DFT results

[GGA-PBEsol] monoclinic YScInN3 (P2/m): energy of formation = -1.23 eV/atom
[r2SCAN+rVV10] monoclinic TaSnSe4 (C2/m): density of states within about 0.4 eV of the Fermi level = 0.285 states/eV per atom
[AM05] monoclinic GeC (Cm): theoretical widest gap near the Fermi level = 1.941 eV, theoretical gap between filled and empty levels = 1.941 eV
[GGA-PBEsol] rhombohedral TlGa3Al4 (R-3m): density of states within about 0.4 eV of the Fermi level = 0.422 states/eV per atom
[GGA-PBE] ScYN2 (P4/mmm), (110) surface, 14.1 Å film (remark: doubtful: it includes the strain energy of another functional's geometry): surface energy = 0.85 J/m2
[r²SCAN] monoclinic Ge3Si11 (Cm), neutral vacancy on the Si sublattice (site 10 of 11), supercell of 56 atoms, under germanium-rich conditions: defect formation energy = 3.94 eV
[r²SCAN] MgHg2STe2 (P3m1), (11-20) surface, 4.5 Å film: electron affinity = 3.68 eV
[GGA-PBE] rocksalt ZnO, neutral vacancy on the Zn sublattice, 32-atom host supercell: theoretical widest gap near the Fermi level = 0.820 eV, theoretical gap between filled and empty levels = 0.000 eV; vs experiment: undoped ZnO (P63mc): band gap 3.2 eV (bulk)
[HSE06@PBE] (001) tetragonal ordered Sn0.5Ge0.5O2 surface (I41/a), slab thickness = 10.7 Å: theoretical smallest direct gap = 3.073 eV
[r²SCAN] monoclinic Al2B2N3P (Cm): density of states within about 0.2 eV of the Fermi level = 0.198 states/eV per atom
[HSE06@PBE] monoclinic HfSSe (C2/m), ultrathin sheet, number of layers: 5: ionization energy = 6.22 eV
[DFT-LDA] (001) monoclinic TiIrSi2 surface (P21/m), slab thickness = 18.1 Å (remark: doubtful: it includes the strain energy of another functional's geometry): surface energy = 2.31 J/m2
[GGA-PBEsol] monoclinic ordered CdSe0.1S0.1Te0.8 (Pm): mean electron mass = 0.05 m_e
[GGA-PBE] Na2ReBr6, ultrathin sheet: largest spin moment on one atom = 2.337 μB
[GGA-PBE] Cu2Sb-type MnAlGe (P4/nmm), (001) surface, 17.5 Å film: density of states within about 0.2 eV of the Fermi level = 0.463 states/eV per atom, spin polarisation near the Fermi level = 0.38 %, largest spin moment on one atom = 2.101 μB
[HSE06@PBE] (010) orthorhombic Cd3SeTe2 surface (Imm2), slab thickness = 13.5 Å: electron affinity = 4.03 eV
[r2SCAN+D3(BJ)] (100) orthorhombic ordered Ga0.8Al0.2P surface (Imm2), slab thickness = 5.8 Å: surface energy = 1.16 J/m2
[GGA-PBEsol] MgSnN2 (R3m), (11-20) surface, 6.8 Å film: ionization energy = 5.12 eV
[HSE06@PBE] (010) monoclinic InGaAlAs3 surface (Cm), slab thickness = 8.3 Å: theoretical smallest direct gap = 1.839 eV
[MACE-MPA-0 (machine-learned potential)] HfZr3O8 (Pmm2), neutral O vacancy (site 6 of 6), 24-atom cell, from the pure elements: defect formation energy = 5.72 eV
[DFT-LDA] TaSiC2 (P3m1), (11-20) surface, 9.7 Å film: work function = 4.05 eV
[HSE06@PBE] (10-10) wurtzite MgO surface, slab thickness = 5.7 Å: theoretical band gap = 4.55 eV; vs experiment: bulk MgO (Fm-3m): band gap 7.7 eV (approximate)
[MACE-MPA-0 (machine-learned potential)] (001) fcc Ir surface (Fm-3m), slab thickness = 15.3 Å: surface energy = 2.85 J/m2
[GGA-PBE] In3NAs2 (P3m1), Ge substituting for As (site 1 of 2), 25% Ge: density of states within about 0.4 eV of the Fermi level = 0.193 states/eV per atom